Q: What does PBEsol give for SnPd5 in Pmmn, orthorhombic?
A: The volume is 15.3 Å³/atom.